Computed values

Compound, Symmetry, Theory, Result
CoMn₅, "C2/m, no. 12", r²SCAN, elastic constant C46 0.0 GPa
Ba₂GeS₄, "P2₁/m, no. 11", r2SCAN+rVV10, elastic constant C11 57.9 GPa; elastic constant C12 15.7 GPa; elastic constant C13 28.7 GPa; elastic constant C22 69.6 GPa; elastic constant C23 19.6 GPa; elastic constant C33 67.1 GPa
C₁₅H₉ClO, "P2₁, no. 4", r2SCAN+rVV10, elastic constant C46 3.6 GPa
aluminum metaphosphate, "Cc, no. 9", r²SCAN, elastic constant C46 -0.3 GPa
IrSrF₆, "R3̄, no. 148", r²SCAN, elastic constant C11 17.7 GPa; elastic constant C12 6.8 GPa; elastic constant C13 11.7 GPa; elastic constant C33 34.7 GPa; elastic constant C44 16.8 GPa; elastic constant C14 -7.0 GPa
Y6SnS5, C2/m, r²SCAN, elastic constant C44 71.0 GPa; elastic constant C55 72.2 GPa; elastic constant C66 53.0 GPa; elastic constant C15 -27.3 GPa; elastic constant C25 26.2 GPa; elastic constant C35 0.2 GPa
ordered Zr₀.₅Ti₀.₅Se₂, "P2/m, no. 10", r2SCAN+rVV10, elastic constant C46 -3.6 GPa
Al₄Fe₃, "C2/m, no. 12", r²SCAN, elastic constant C46 -3.2 GPa
CuBa₆N₂, "C2/m, no. 12", r2SCAN+rVV10, elastic constant C46 -1.9 GPa
TaCrCa₂O₆, "P2₁/m, no. 11", r2SCAN+U, elastic constant C11 294 GPa; elastic constant C12 102 GPa; elastic constant C13 136 GPa; elastic constant C22 350 GPa; elastic constant C23 103 GPa; elastic constant C33 306 GPa
Fe₈Sr₁₂O₂₇, "P1̄, no. 2", r2SCAN+U, elastic constant C45 0.0 GPa; elastic constant C46 0.0 GPa; elastic constant C56 -0.1 GPa
Al₇Ca₂, "R3̄m, no. 166", r²SCAN, elastic constant C11 106 GPa; elastic constant C12 35.7 GPa; elastic constant C13 44.4 GPa; elastic constant C33 124 GPa; elastic constant C44 31.1 GPa; elastic constant C14 -3.8 GPa
Ga₂Na₄S₅, "P2₁/c, no. 14", r²SCAN, elastic constant C11 60.4 GPa; elastic constant C12 21.8 GPa; elastic constant C13 21.8 GPa; elastic constant C22 53.4 GPa; elastic constant C23 18.9 GPa; elastic constant C33 50.8 GPa
RbNdO2, R-3m, r²SCAN, elastic constant C11 173 GPa; elastic constant C12 52.6 GPa; elastic constant C13 34.3 GPa; elastic constant C33 123 GPa; elastic constant C44 28.5 GPa; elastic constant C14 4.2 GPa
C28H16Cd2N4O8, P-1, r2SCAN+rVV10, elastic constant C44 9.5 GPa; elastic constant C55 7.7 GPa; elastic constant C66 32.9 GPa; elastic constant C14 -16.0 GPa; elastic constant C15 9.5 GPa; elastic constant C16 -13.2 GPa
C₆H₄CuN₆O₄, "C2/m, no. 12", r2SCAN+rVV10, elastic constant C11 26.1 GPa; elastic constant C12 18.1 GPa; elastic constant C13 9.9 GPa; elastic constant C22 57.5 GPa; elastic constant C23 21.2 GPa; elastic constant C33 45.1 GPa